First-principles data

HgTl2Te2 in No. 62, no spin
functional: r²SCAN+rVV10
volume: 34 Å³ per atom

Sn2Hg3Sr3 in No. 63
functional: DFT (r2SCAN)
formation energy: -0.6 eV per atom

In2Sr4N in No. 141
functional: DFT (r2SCAN)
bulk modulus: 37 GPa

Cs2NiO2 in I4/mmm
functional: harmonic phonons (r²SCAN+U, with PBEsol+U's Born charges)
lowest optical phonon at Γ (negative if imaginary) by r2SCAN+U: 47 cm⁻¹
highest phonon at Γ without the LO shift by r2SCAN+U: 831 cm⁻¹
lowest phonon among the waves that double the cell (negative if imaginary) by r2SCAN+U: 29 cm⁻¹
most imaginary phonon (negative, or 0 if there is none) by r2SCAN+U: 0 cm⁻¹
top of the phonon spectrum by r2SCAN+U: 879 cm⁻¹
mean phonon frequency by r2SCAN+U: 194 cm⁻¹